compound & space group & system & theory & remark & result \\
\hline
O vacancy with added H near the interface of SiO2 on the polar faces of 4H-SiC (model 3) & - & 0.8 Å into the amorphous SiO2 from interface 1, the Si face, (0001), of 4H-SiC against SiO2 & HSE06 & one site in one model; its depth differs with its charge; this method missed its lab check & isotropic Si-29 hyperfine coupling constant of the atom with the largest spin density, charge state 0 -548.4 MHz \\
wurtzite AlN & P6$_3$mc, #186 & osmium substitutional on aluminum (OsAl), net spin 3 μB at charge -2 and 2 μB at charge -3 & HISS & - & generalized coordinate change ΔQ, charge states -2/-3 3.93 amu^½ Å; peak atomic displacement for the -2/-3 charge-state pair 0.26 Å \\
Rh(CH$_2$CHCH$_2$)(CO)$_2$* + H* -> Rh(CO)$_2$* + CH$_3$CHCH$_2$* on Rh (100) & - & - & harmonic transition-state theory on r2SCAN+rVV10//rev-vdW-DF2 & the same calculation in rev-vdW-DF2 missed its lab check on barriers; the saddle is only one stage's, and another may be higher; DFT didn't follow the whole path & log10 of the forward rate constant in site⁻¹ s⁻¹ at 200 °C and unit coverages 3.8; log10 of the forward rate constant in site⁻¹ s⁻¹ at 300 °C and unit coverages 5.5; log10 of the forward rate constant in site⁻¹ s⁻¹ at 400 °C and unit coverages 6.7; base-10 logarithm of the per-site reverse rate constant in s⁻¹ at 300 °C and unit coverages 7.0 \\
In-Zn-O in the amorphous phase (In:Zn at. ratio 2:1) & - & O atom (neighbours In at 2.11 Å (which has 4 O), In at 2.18 Å (6 O), In at 2.19 Å (5 O), In at 2.23 Å (5 O); 2.67 Å from the defect) at an O vacancy holding one H (charge -1; as H on metal; the missing O was bonded to 3 In; nearest metals In at 1.7 Å, In at 1.9 Å, In at 2.2 Å, In at 3.3 Å and In at 3.7 Å) & r²SCAN & not checked against measurements; a learned potential made the glass; it may ionize in a larger cell; metals trap two of the electrons, and in HSE06 such forms are almost never as stable as charge +1; without the cell's charged background, about 0.2 eV higher per unit of positive charge; with the core hole its sign may differ & initial-state contribution to the O 1s binding energy shift from the average over O atoms in the defect-free film 0.19 eV; O 1s binding energy shift without final-state effects, relative to the same atom in the absence of the defect -0.29 eV \\
fluorinated MgO(111), with 13.1 F per nm² & - & reaction Mg* + 2 F* → Mg vacancy + MgF2(g) at a top Mg atom (originally bonded to 3 O and 3 F), 1.22 nm² cell & ωB97M-V//r2SCAN+rVV10 & not checked against measurements & etch product desorption energy 6.96 eV \\
Al(CH$_3$)$_2$F on Al-terminated NiAl(100) & - & - & detailed balance with unit sticking on rev-vdW-DF2 & this method missed its lab check on binding energies; some starts fell apart, so it may be short-lived & lg(k$_{des}$/s⁻¹) at T = 200 °C -1.5; lg(k$_{des}$/s⁻¹) at T = 300 °C 1.7; lg(k$_{des}$/s⁻¹) at T = 400 °C 3.9 \\
amorphous Al$_2$O$_3$/amorphous InGaZnO$_4$ heterostructure & - & Ga atom (bonded to 4 O at 1.78 to 1.96 Å; bonded to the added O; 5.4 Å into the amorphous InGaZnO4 from the interface) at interstitial O (charge +1; spin moment 1 μB; 5.5 Å into the amorphous InGaZnO4 from the interface) in a stack & HSE06 & one small model of the interface; includes a wider rearrangement of the stack & gallium partial atomic charge (IAO scheme, ground state) 1.11 e \\
α-quartz SiO$_2$(10$\bar{1}$0) with 7.6 vicinal silanols per nm² & - & etch step (*O)2Si(OH)2 + H2O(g) + H2O(g) → (*O)Si(OH)3 + *OH + H2O(g) (H2O breaking the Si-O back bond, with a second H2O as the proton's relay; once the site has reacted with 1 H2O), 1.31 nm² cell & HSE06-D3(BJ)//r2SCAN+rVV10 with a ωB97M-V cluster correction & not checked against measurements & E(slab with both reactants co-adsorbed) − E(slab) − ΣE(isolated molecules) -1.30 eV; energy of the separated products relative to the separated reactants 0.27 eV; reaction energy from separated reactants to adsorbed products -0.16 eV \\
reaction SiCl$_4$* → SiCl$_3$* + Cl* on Ni-terminated δ-Ni$_2$Si(100) (axes b < a < c) precovered with 2.9 CH$_2$CHCH$_2$ per nm² & - & 1.05 nm² cell & RPBE//rev-vdW-DF2 & the layer rearranges into a higher form than its reference, and a lower one may exist; it binds differently on the clean surface; the clean surface's value is doubtful & change in apparent activation energy relative to the clean surface, both measured from the gas phase 1.56 eV \\
amorphous In-Ga-Zn-O (In:Ga:Zn = 3:1:2) & - & O atom (bonded to 2 In and 2 Zn; 2.72 Å from the defect) at interstitial H (charge -1; as a hydroxyl; nearest metals Ga at 2.3 Å, Zn at 2.5 Å, In at 2.6 Å, In at 2.8 Å and Zn at 2.8 Å) & r²SCAN & not checked against measurements; a learned potential made the glass; it may ionize in a larger cell; metals trap two of the electrons, and in HSE06 such forms are almost never as stable as charge +1; without the cell's charged background, about 0.2 eV higher per unit of positive charge; with the core hole its sign may differ & initial-state contribution to the O 1s binding energy shift from the average over O atoms in the defect-free film -0.22 eV; O 1s binding energy shift without final-state effects, relative to the same atom in the absence of the defect -0.17 eV \\
PtAl$_2$ & Fm$\bar{3}$m, #225 & zinc substitutional on aluminum (ZnAl), rich limits set by the pure elements or spontaneous vacancies, ignoring other compounds & optB86b-vdW on r2SCAN geometries & not checked against measurements & solution energy of Zn under Pt-rich conditions, relative to bulk Zn -0.52 eV; solution energy of Zn under Al-rich conditions, relative to bulk Zn 0.81 eV \\
amorphous In-Ga-Zn-O (In:Ga:Zn = 2:1:3) & - & In atom (bonded to 5 O at 2.05 to 2.22 Å), defect-free, quenched sample 5 & LAK on r2SCAN geometries & such values missed their lab check, which had only other elements; a learned potential made the glass & ¹¹⁵In quadrupole coupling C_Q (eQV_zz/h) 216 MHz \\
amorphous InGaZnO$_4$ containing an O_i defect & - & at a site where it rests at charge 0 as a peroxide ion, with O bonded to Ga at 1.88 Å, Zn at 2.07 Å, and O bonded to Zn at 2.00 Å, Zn at 2.22 Å, Fermi level at the conduction band minimum, against ½O2 & HISS & a learned potential made the glass; not checked against measurements, and a related check on crystals missed; a single hole may be bound too weakly; one site in one model; includes a lasting rearrangement of the glass; a lower form of another sort isn't counted & formation energy of the defect in the -1 charge state 0.02 eV \\
a single Pb adatom on bare GaN(10-10) & - & - & transition-state theory on PBEsol with r2SCAN+rVV10's prefactor & the same calculation in r2SCAN+rVV10 missed its lab check on barriers; assumes that the spin changes freely along the path & k$_{hop}$,2 per path, second-easiest direction (T = 25 °C) 1.3e-09 s⁻¹; k$_{hop}$,2 per path, second-easiest direction (T = 100 °C) 2.3e-05 s⁻¹; k$_{hop}$,2 per path, second-easiest direction (T = 250 °C) 1.7 s⁻¹; k$_{hop}$,2 per path, second-easiest direction (T = 400 °C) 840 s⁻¹ \\
Si0.5Ge0.5(100)-(2×1), with one H on each dimer atom & - & etch step (*Ge)(*Si)(*SiH)Ge(OH) + H2O(g) → (*Ge)(*Si)Ge(OH)2 + *SiH2 (H2O breaking the Ge-Si dimer bond), at the Ge that starts bonded to O at 1.81, Si at 2.40, Si at 2.48 and Ge at 2.45 Å, whose 2.48 Å bond breaks, 1.22 nm² cell & rev-vdW-DF2//r2SCAN+rVV10 & not checked against measurements; one random arrangement of the alloy & reactant adsorption energy (negative if bound) -0.46 eV; E(product) − E(separated reactants) -0.31 eV \\
Ga-Zn-O in the amorphous phase (Ga:Zn at. ratio 2:1) & - & O atom (bonded to 3 Ga and 1 Zn; 2.69 Å from the defect) at an O vacancy (charge 0; the missing O was bonded to 2 Ga and 1 Zn; nearest metals Ga at 1.4 Å, Ga at 1.5 Å, Zn at 2.1 Å, Zn at 3.1 Å and Ga at 3.1 Å) & HSE06 on r2SCAN geometries & such values missed their lab check; a learned potential made the glass & ¹⁷O QCC (C_Q) 3.27 MHz \\